{"formula": "Si replacing W at the coincidence heterointerface of the tetragonal polymorph of WSi2, (110) face, and the Ta-terminated (0001) face of WC-prototype TaN", "case": "one antisite atom per 0.71 nm², matched at 4:9 surface cells, rotated by 0.2°, TaN strained by 3.1% and 2.3%", "xc": "DFT (r2SCAN)", "remark": "not checked against measurements; an idealized interface, with no sites tried inside the TaN", "impurity segregation energy at the most favourable site with respect to a substitutional lattice site in bulk WSi2 (negative = exothermic) [eV]": -4.08}
{"formula": "β-Si3N4", "case": "O replacing N next to a vacancy on the N sublattice, charge +1, spin 1/2, on the N site with 3 Si at a mean 1.73 Å and the N site with 3 Si at a mean 1.74 Å, about Cs symmetry, nucleus: N with 3 Si at 1.71 to 1.75 Å, 3.6 Å from the atom with the most spin, mean of 2 alike", "xc": "DD-PBE0 on HSE06 geometries", "remark": "this charge is never the stable one", "isotropic hyperfine parameter A_iso of ¹⁴N [MHz]": 7.68, "axial part b of the ¹⁴N hyperfine interaction (A∥ = a_iso + 2b) [MHz]": 1.22, "e²Qq/h (¹⁴N) [MHz]": -2.32, "Voronoi spin population of the atom [electrons]": 0.022}
{"formula": "bare TiN(100) surface", "case": "reaction [C5H7O2]* + Ru(tmm)(CO)3 → [C5H7O2]Ru(tmm)(CO)2* + CO (Ru(tmm)(CO)3 = tricarbonyl(trimethylenemethane)ruthenium) at a full inhibitor layer of acetylacetone (enol) (bound by Hacac → C5H7O2* + ½ H2; 3.4 per nm²), 1.78 nm² cell", "xc": "r2SCAN+rVV10", "remark": "not checked against measurements; from a constrained structure, not a true saddle; its electronic state is in doubt", "barrier height measured from the adsorbed state [eV]": 5.15}
{"formula": "bare (0001) face of ruthenium", "case": "reaction Ru(tmm)(CO)3 → Ru(tmm)(CO)2* + CO* (Ru(tmm)(CO)3 = tricarbonyl(trimethylenemethane)ruthenium) at a full inhibitor layer of HCOOH (bound by HCOOH → CHO2* + ½ H2; 7.6 per nm²), 1.57 nm² cell", "xc": "r2SCAN+rVV10", "remark": "not checked against measurements; the inhibitors move aside, over an unknown barrier", "apparent activation energy relative to the separated reactants [eV]": 1.70, "barrier height measured from the adsorbed state [eV]": 2.31, "E_TS(inhibited) − E_TS(uninhibited), each at its best site [eV]": 5.64, "E(adsorbed products) − E(separated reactants) [eV]": -0.05}